Calculated properties

According to TPSS, a nanosheet of AsSbSeTe2 has an ionization potential of 4.7 eV.